Computed values

CaTiO₃ (perovskite, 8 f.u. cell, 2 La in place of Ca, 2 Sc in place of Ti) (single SQS, relaxed to zero stress) was studied in DFT-LDA (remark: not checked against measurements; the perovskite cell's tilts and polarity may come from its cation order), where its total energy minus the combined energy of 0.75 CaTiO₃ and 0.25 LaScO₃, each in the perovskite structure equals 69.7 meV per formula unit.